HSE06 run on RaSiO2S [P212121] finished: calculated E_g^dir = 5.10 eV
PBEsol+DMFT at 600 K with a fixed double counting, paramagnetic run on CaTiS2 [R-3m, rhombohedral], double counting: fixed, kelvin: 600 finished: DMFT-calculated electronic gap of the paramagnet = 0.0 eV, DFT+DMFT mass enhancement factor = 2.1, Sommerfeld parameter γ per f.u. in dynamical mean-field theory (DMFT) = 12.8 mJ/(mol K²), largest long-time local moment (z component, paramagnetic DMFT) = 0.9 μ_B, maximum instantaneous local moment along a single axis (DMFT) = 1.79 μ_B
r2SCAN run on La8CoO [P-3m1, trigonal] finished: maximum local magnetic moment = 1.57 μ_B, volume magnetization μ_0M = 0.05 T, modulus of the electron spin polarization P(E_F) = 15 %
PBE run on BaMgPd [Pnma, orthorhombic] finished: D_calc = 5.31 g/cm3, energy relative to competing phases = -1 meV per atom, E_coh = 2.86 eV/atom, Fermi-level density of states = 0.43 per eV per atom
PBE run on Heusler Pd2ZrAl [Fm-3m] finished: D_calc = 8.15 g/cm3, energy relative to competing phases = 5 meV per atom, E_coh = 5.07 eV/atom, Fermi-level density of states = 0.70 per eV per atom
r2SCAN run on Rb7V2F11 [I4/mmm, tetragonal] finished: calculated E_g^dir = 1.33 eV
PBE run on potassium metatitanate [Cmc21, orthorhombic] finished: cell volume per atom = 19.7 Å^3/atom
r2SCAN run on URuGa [P-62m, hexagonal] finished: E_form = -0.46 eV/atom
r2SCAN+U run on nickel trifluoride [R-3, rhombohedral] finished: D_calc = 4.48 g/cm3, energy relative to competing phases = -100 meV per atom
PBE run on Li2CrMoF8 [Cmmm] finished: calculated E_g^dir = 0.76 eV
r2SCAN run on LiBa2AlSi2 [Imm2] finished: D_calc = 3.56 g/cm3, energy relative to competing phases = 66 meV per atom, E_coh = 3.51 eV/atom, Fermi-level density of states = 0.44 per eV per atom
r2SCAN run on RbK5O3 [P4/nmm, tetragonal] finished: D_calc = 2.79 g/cm3, energy relative to competing phases = 9 meV per atom, E_coh = 2.64 eV/atom
r2SCAN+U, with Eu²⁺ and U = 5 eV run on europium thiosilicate [P21/m, monoclinic] finished: r2SCAN+U bandgap with 4f electrons treated as valence = 2.25 eV
HSE06 run on BaV(PO4)2 [C2/m, monoclinic] finished: calculated E_g^dir = 3.16 eV
r2SCAN run on Ca4Cu7P5 [R3m, rhombohedral] finished: net magnetization = 0.00 μB per atom
r2SCAN run on K2CoSe2 [Ibam, orthorhombic] finished: D_calc = 3.39 g/cm3, E_coh = 3.30 eV/atom